Computed values

formula & space group & case & method & remark & result \\
\hline
Pd$_3$NiSi$_4$ & Pm & neutral point defect $\mathrm{V_{Si}}$ (site 3 of 4), 32-atom cell, μ$_i$ = μ$_i$(pure element) & PET-OMAD-S (machine-learned potential) & - & ΔE$_f$ 1.10 eV \\
orthorhombic lanthanum tantalate & - & - & LAK & - & theoretical width of the largest electronic gap close to E$_F$ 4.209 eV; theoretical HOMO-LUMO energy gap ΔE$_{HL}$ 4.209 eV \\
Li$_5$CuO$_4$ & C2/m & (100) face, 8.9 Å thick & r²SCAN & - & surface energy γ 1.60 J/m2 \\
VMoC & Pca2$_1$ & point defect $\mathrm{P_{C}}$, 1 of 8 replaced & PET-MAD-S 1.6 (machine-learned potential) & - & energy of substitution 1.15 eV \\
BaZnTiSe$_4$ & P4/nbm & (100) face, 4.1 Å thick & HISS & doubtful: it includes the strain energy of another functional's geometry & surface energy γ 0.23 J/m2 \\
MoW3S4Se4 & Pm & - & r2SCAN+D3(BJ) & - & formation energy -0.83 eV per atom \\
Co$_2$NiTe$_6$ & P-31m & two-dimensional (2D) nanosheet, 1-layer-thick film & vdW-DF & - & work function φ 4.87 eV \\
Ti$_3$MnFe$_2$ & P4/mmm & point defect $\mathrm{Pt_{Fe}}$, 12.5% Pt-doped & GGA-PBEsol & - & DOS within ~0.4 eV of E$_F$ 0.596 states/eV per atom; net magnetic moment of the simulation cell (spin only) 0.000 Bohr magnetons; largest local spin magnetic moment μ$_{spin}$ 0.000 Bohr magnetons \\
Mg$_5$Zn$_4$ & I4/mmm & point defect $\mathrm{Ga_{Zn}}$, 1 of 12 replaced & r²SCAN & - & DOS within ~0.4 eV of E$_F$ 0.316 states/eV per atom \\
indium tantalate & Cmmm & (100) face, 16.9 Å thick & GGA-PBEsol & - & electron affinity (EA) 6.24 eV \\
MgInAl & P4/nmm & (100) face, 9.3 Å thick & LDA & - & work function φ 4.10 eV \\
Au$_3$Cu & Pm-3m & - & rev-vdW-DF2 & - & DOS within ~0.4 eV of E$_F$ 0.300 states/eV per atom \\
Ti$_8$C$_2$N$_3$ & C2/m & - & GGA-PBEsol & - & lowest zone-center optical phonon frequency (negative if imaginary) 226.4 cm-1 \\
Sc$_8$Au$_6$InSn & C2/m & - & GGA-PBEsol & - & formation energy -0.76 eV per atom \\
Zr$_3$CoNi$_2$Al$_3$ & P-62m & - & PET-OMat-S (machine-learned potential) & - & bulk modulus B$_0$ 132 GPa \\
Mg$_6$In$_8$Ga & R-3 & - & r²SCAN & - & formation energy -0.03 eV per atom \\
HfZrTiNi4As4 & Pm & - & SevenNet-0 (machine-learned potential) & - & formation energy -0.77 eV per atom \\
TiMo2Al8 & Cm & neutral Al vacancy (site 8 of 8), 33-atom cell & MGGAC & - & DOS within ~0.4 eV of E$_F$ 0.352 states/eV per atom \\
Ta$_3$Nb$_3$Pt$_2$ & R32 & (10-10) face, 6.3 Å thick & HSE03 & - & theoretical energy gap 0.00 eV \\
SrPtIn$_4$ & P2$_1$/m & neutral point defect $\mathrm{O_{i}}$, 24-atom supercell & r²SCAN & - & DOS within ~0.4 eV of E$_F$ 0.329 states/eV per atom \\
Cr$_3$AgO$_8$ & P-1 & - & r²SCAN & - & largest local spin magnetic moment μ$_{spin}$ 2.405 Bohr magnetons \\
RbNaCuP & P2$_1$/m & - & MACE-MPA-0 (machine-learned potential) & - & atomic volume 27.0 Å3/atom \\
Zr$_{10}$AlSnSb$_4$ & I422 & point defect $\mathrm{Cd_{Sb}}$, 25% Cd-doped & r²SCAN & - & DOS within ~0.4 eV of E$_F$ 0.777 states/eV per atom \\
Ag3Te2 & P-421m & (001) surface, 15.4 Å film & PET-OMAD-S (machine-learned potential) & - & surface energy γ 0.27 J/m2 \\